{"formula": "ordered CdSe0.75S0.25", "sg": "Pm-3m, No. 221", "case": "indium at the cadmium position (next to 6 Se), 12.5% In substitution", "xc": "r2SCAN meta-GGA", "remark": "doubtful", "density of states within about 0.4 eV of the Fermi level [states/eV per atom]": 0.088}
{"formula": "Pt2Ga3", "sg": "P-3m1, No. 164", "case": "tin at the gallium position (11-fold site), 5.56% Sn substitution", "xc": "DFT (PBEsol)", "density of states within about 0.4 eV of the Fermi level [states/eV per atom]": 0.221}
{"formula": "FeCoB2", "sg": "I-4m2, No. 119", "case": "copper at the cobalt position, 12.5% Cu substitution", "xc": "DFT (PBEsol)", "density of states within about 0.4 eV of the Fermi level [states/eV per atom]": 0.560, "spin polarisation near the Fermi level [%]": -38.27, "net spin moment of the cell [μB]": 10.52, "largest spin moment on one atom [μB]": 1.401}
{"formula": "ordered Hf0.25Ti0.75", "sg": "Imm2, No. 44", "xc": "DFT (PBEsol)", "density of states within about 0.4 eV of the Fermi level [states/eV per atom]": 1.234}
{"formula": "CuGaTe2", "sg": "R3m, No. 160", "case": "magnesium at the copper position, site fraction 1/7", "xc": "DFT (PBE)", "density of states within about 0.4 eV of the Fermi level [states/eV per atom]": 0.209}
{"formula": "NbO", "sg": "Pm-3m, No. 221", "case": "neutral oxygen vacancy, calculated in a cell of 24 atoms", "xc": "r2SCAN meta-GGA", "density of states within about 0.4 eV of the Fermi level [states/eV per atom]": 0.379}
{"formula": "ThAu2Al2", "sg": "P4/nmm, No. 129", "case": "neutral gold vacancy (4-fold site), calculated in a cell of 30 atoms", "xc": "r2SCAN meta-GGA", "density of states within about 0.4 eV of the Fermi level [states/eV per atom]": 0.438}
{"formula": "V2H", "sg": "I41/amd, No. 141", "case": "neutral vanadium vacancy, calculated in a cell of 24 atoms", "xc": "AM05", "density of states within about 0.4 eV of the Fermi level [states/eV per atom]": 0.769}
{"formula": "Ta2AgAl5", "sg": "P4/mmm", "case": "neutral Al vacancy (next to 8 Al and 4 Ta), 32-atom cell", "xc": "r2SCAN meta-GGA", "density of states within about 0.4 eV of the Fermi level [states/eV per atom]": 0.664}
{"formula": "α-SnO", "sg": "P4/nmm", "case": "H substituting for O, under -0.75% of biaxial strain in the (001) plane, 25% H", "xc": "r²SCAN+D3(BJ)-ATM", "density of states within about 0.4 eV of the Fermi level [states/eV per atom]": 0.298}
{"formula": "Na5NiSO2", "sg": "P4/mmm", "case": "neutral N interstitial, 36-atom cell", "xc": "vdW-DF-C09", "remark": "doubtful", "density of states within about 0.4 eV of the Fermi level [states/eV per atom]": 0.296, "spin polarisation near the Fermi level [%]": -67.50}
{"formula": "CuS", "sg": "P42/mmc, No. 131", "xc": "r²SCAN+rVV10", "density of states within about 0.4 eV of the Fermi level [states/eV per atom]": 0.383}
{"formula": "TiTaW2", "sg": "P-3m1, No. 164", "case": "hafnium at the titanium position (next to 6 Ta and 8 W), 16.7% Hf substitution", "xc": "DFT-LDA", "density of states within about 0.4 eV of the Fermi level [states/eV per atom]": 0.999}
{"formula": "Sn2S2SeTe", "sg": "P1, No. 1", "case": "neutral tellurium vacancy (site 1 of 2), calculated in a cell of 24 atoms", "xc": "vdW-DF2", "density of states within about 0.4 eV of the Fermi level [states/eV per atom]": 0.269}
{"formula": "W6MoN7", "sg": "P-6m2, No. 187", "xc": "AM05", "density of states within about 0.4 eV of the Fermi level [states/eV per atom]": 0.520}
{"formula": "Ag", "sg": "Fm-3m, No. 225", "xc": "WC", "density of states within about 0.4 eV of the Fermi level [states/eV per atom]": 0.310}
{"formula": "C15 ZrZn2", "xc": "DFT (PBEsol)", "density of states within about 0.4 eV of the Fermi level [states/eV per atom]": 0.947}
{"formula": "rock-salt TaC", "sg": "Fm-3m, No. 225", "case": "vanadium at the tantalum position, site fraction 1/16", "xc": "DFT (PBEsol)", "density of states within about 0.4 eV of the Fermi level [states/eV per atom]": 0.346}
{"formula": "Pt3S2Se4", "sg": "P3m1, No. 156", "xc": "r²SCAN+D3(BJ)", "density of states within about 0.4 eV of the Fermi level [states/eV per atom]": 0.136}
{"formula": "HfTiSe2Te2", "sg": "Pm, No. 6", "case": "antimony at the tellurium position (next to 1 Hf and 2 Ti), site fraction 1/8", "xc": "r2SCAN meta-GGA", "density of states within about 0.4 eV of the Fermi level [states/eV per atom]": 0.289}
{"formula": "Ge3C", "sg": "P3m1, No. 156", "xc": "r2SCAN meta-GGA", "remark": "doubtful", "density of states within about 0.4 eV of the Fermi level [states/eV per atom]": 0.149}
{"formula": "Si2CGe", "sg": "P3m1, No. 156", "xc": "DFT (PBEsol)", "density of states within about 0.4 eV of the Fermi level [states/eV per atom]": 0.237}
{"formula": "NbMoV2S8", "sg": "Pmmm, No. 47", "xc": "DFT (PBE)", "density of states within about 0.4 eV of the Fermi level [states/eV per atom]": 0.717, "spin polarisation near the Fermi level [%]": 11.65, "largest spin moment on one atom [μB]": 0.524}
{"formula": "ZrWS4", "sg": "P-6m2, No. 187", "xc": "GFN1-xTB (tight binding)", "remark": "doubtful: it relaxed to a cell whose proportions differ from the given one's by over 8%", "density of states within about 0.4 eV of the Fermi level [states/eV per atom]": 0.273}